DFT results

[GGA-PBEsol] tetragonal potassium sodium thallium chloride (KNaTl2Cl8) (I-4, #82): formation enthalpy = -1.13 eV atom⁻¹